DFT results

crystal & system & functional & remark & result \\
\hline
amorphous InGaZnO$_{4}$ surface carrying 6.9 × 10¹⁴ OH/cm² & band of the symmetric N-C stretch of CH2 bonded to C and N (mixed with the N-Si stretch of SiH2 bonded to N and O; rock of CH3 bonded to C; the lower in wavenumber of 2 such; one mode per cell) at the reacting site before the step O-SiH2(NEt2)* + H2O → O-SiH2(OH)* + HNEt2 (earlier: SiH2(NEt2)2 binds at O-H and loses NEt2 as HNEt2), simulation cell of 1.2 nm² & rev-vdW-DF2 & one small patch, and a learned potential made the glass & mean length of the stretching bonds 1.478 Å \\
α-cristobalite SiO$_{2}$(101) slab bearing 4.9 single silanols (≡Si-OH) per square nanometer of surface & band of the Si-O stretch of OH bonded to Si (mixed with the motion of the slab's own bonds; bend of OH bonded to Si; 7 modes per cell) at the reacting site before the step Hf-O-H* + ZrCl4 → Hf-O-ZrCl3* + HCl (earlier: HfCl4 binds at O-H and loses Cl as HCl, then H2O replaces the grafted group's Cl with OH, releasing HCl (three times)), simulation cell of 1.6 nm² & r²SCAN+rVV10 & - & mean length of the stretching bonds 1.620 Å; Cartesian force constant between the bond's two atoms (along the bond) 27.8 eV/Å²; share of the named motion in the band 60 % \\
clean Si(001)-2×1 & band of the C-Si stretch of SiH3 bonded to C (mixed with the skeletal bend at C bonded to four Si; one mode per cell) at the reacting site after the step SiH4(g) → SiH3* + H* (at the two atoms of one dimer (bare Si and bare C)), 2.4 nm² cell & rev-vdW-DF2 & another conformer than in r2SCAN+rVV10; the product may have lower forms & mean length of the stretching bonds 1.895 Å \\
bare Ru(0001) & band of the antisymmetric N-C stretch of CH bonded to two C and N (mixed with the rock of CH3 bonded to C; one mode per cell) at the reacting site after the step SiH3(NiPr2) → SiH3* + NiPr2*, 1.0 nm² cell & GGA-PBEsol & the product may have lower forms & mean length of the stretching bonds 1.465 Å \\
β-Si3N4(0001) with 6.0 NH2 and 6.0 NH per nm² & band of the antisymmetric N-H stretch of weakly hydrogen-bonded NH2 bonded to Si (3 modes per cell) at the reacting site before the step N-H* + Ru(EtCp)(dmpd) → N-Ru(EtCp)* + Hdmpd (dmpd = 2,4-dimethylpentadienyl), 1.5 nm² cell & rev-vdW-DF2 & - & mean length of the stretching bonds 1.021 Å \\
bare (111)-oriented Rh & band of the antisymmetric C-H stretch of CH3 bonded to three Rh (2 modes per cell) at the reacting site after the step InMe3 → InMe2* + Me*, simulation cell of 1.0 nm² & rev-vdW-DF2 & the product may have lower forms & mean length of the stretching bonds 1.124 Å \\
AlN(10-10) slab with a single H adsorbed on every top-layer N and a single OH on every top-layer Al & band of the antisymmetric Al-N stretch of NH bonded to three Al (9 modes per cell), simulation cell of 0.9 nm² & rev-vdW-DF2 & - & mean length of the stretching bonds 1.894 Å \\
hydroxylated monoclinic HfO2(001), with 7.6 bridging OH per nm² & band of the antisymmetric Hf-O stretch of OH bonded to two Hf (mixed with the antisymmetric Hf-O stretch of O bonded to two Hf and Mo; 2 modes per cell) at the reacting site before the step O-H* + O-MoO2Cl* → (O)2MoO2* + HCl (earlier: MoO2Cl2 binds at O-H and loses Cl as HCl), 1.1 nm² cell & r²SCAN+rVV10 & - & mean length of the stretching bonds 2.088 Å; Cartesian force constant between the bond's two atoms (along the bond) 7.1 eV/Å² \\